DFT results

formula, symmetry, system, method, remark, result
rhombohedral yttrium oxide fluoride, R3̄m, Ir dopant on an Y site (Ir_Y), r2SCAN with HSE06 band edges, "spin-orbit coupling matters here, and is left out; less sure for a partly filled d or f shell; a charge may not be stable; an unsure finite-size correction; the carriers may be the host's own; the host's gap may be too narrow", transition level above valence band (+4/+3) 0.01 eV; transition level below conduction band (+4/+3) 6.63 eV
In₂O₃ (amorphous), -, "one H2 molecule, site of lowest insertion energy in one supercell, nearest atom of the unperturbed glass 2.63 Å from its center, tightest contact H–O 2.37 Å", PBE0-D3(BJ) on r2SCAN+rVV10 geometries, "not checked against measurements; a learned potential made the glass; for the intact gas, which may also react with the glass", "solution energy (from the free gas, negative if bound) -0.10 eV"
α-cristobalite SiO2(101) with 4.9 single silanols per nm², -, "etch step (*O)SiF(CH3)2 + H2O(g) → *OH + SiF(CH3)2(OH)(g) (H2O breaking the last Si-O back bond), 1.63 nm² cell", HSE06-D3(BJ)//r2SCAN+rVV10, -, "calculated gap of the thin slab with its surface states (before the step) 7.30 eV; highest occupied level of the slab (before the step, relative to vacuum) -8.40 eV; lowest unoccupied level of the slab (before the step, relative to vacuum) -1.10 eV; calculated gap of the thin slab with its surface states (at the transition state) 6.66 eV; calculated gap of the thin slab with its surface states (after the step, with any gaseous product gone) 7.76 eV; highest occupied level of the slab (after the step, with any gaseous product gone, relative to vacuum) -9.22 eV"
alpha-aluminium oxide, -, "Hg dopant on an Al site (Hg_Al), charge +2, spin 1/2, about C1 symmetry, nucleus: O with 3 Al at 1.89 to 2.02 Å and 1 Hg at 2.00 Å, 2.82 Å from the atom with the most spin", HSE06, -, principal ¹⁷O hyperfine value (smallest in size) 0.85 MHz; principal ¹⁷O hyperfine value (middle in size) 1.16 MHz; principal ¹⁷O hyperfine value (largest in size) -21.5 MHz; core-polarization part of the isotropic ¹⁷O hyperfine coupling 5.69 MHz
amorphous indium-zinc oxide (1:3 In:Zn), -, "O atom (bonded to 4 Zn; 3.65 Å from the defect) at an O vacancy holding one H (charge +1; as H on metal; the missing O was bonded to 1 In and 3 Zn; nearest metals In at 1.8 Å, Zn at 2.1 Å, Zn at 2.2 Å, Zn at 2.2 Å and In at 3.3 Å)", HSE06 on r2SCAN geometries, such values missed their lab check; a learned potential made the glass, quadrupole coupling C_Q of ¹⁷O 1.59 MHz
copper, Fm3̄m, "atomic phosphorus adsorbed on the (100) surface, unreconstructed vicinal (9 1̄ 1) surface, steps along [011], 11.4 Å terraces, one P per 7.6 Å of step, P at the step bonded to 2 step-foot, 2 terrace and 1 step-edge Cu", GGA-PBEsol, not checked against measurements, energy relative to its best terrace site -0.11 eV
hexagonal boron nitride, -, "pair made of a B-on-N antisite and an Al dopant on a B site (B_N–Al_B), at the measured lattice, charge -1, spin 1/2, about Cs symmetry, nucleus: N with 3 B at 1.46 to 1.59 Å and 1 Al at 2.05 Å, 2.86 Å from the atom with the most spin", DD-PBE0 on HSE06 geometries, -, isotropic ¹⁴N hyperfine coupling a 2.10 MHz; axial ¹⁴N hyperfine coupling b (A∥ = a + 2b) 0.36 MHz; quadrupole coupling eQVzz/h of ¹⁴N -0.47 MHz; net spin on the atom (in its Voronoi cell) 0.004 electrons
amorphous In-Ga-Zn oxide (In:Ga:Zn = 2:3:1), -, "Ga atom (neighbours O at 1.91, 1.94, 1.95 and 2.01 Å; H at 1.65 Å; nearest metal In at 2.87 Å; 1.65 Å from the defect) at an O vacancy with one H 2.0 Å away (charge -1; as H on metal; the missing O was bonded to 1 In and 2 Ga; the metals nearest to the vacant site are In at 1.5 Å, Ga at 2.0 Å, Ga at 2.6 Å, Zn at 3.3 Å and Ga at 3.4 Å)", LAK on r2SCAN geometries, "such values missed their lab check; a learned potential made the glass; it may ionize in a larger cell; metals trap two of the electrons, and in HSE06 such forms are almost never as stable as charge +1", quadrupole coupling C_Q of ⁷¹Ga -12.7 MHz; field-gradient asymmetry η 0.79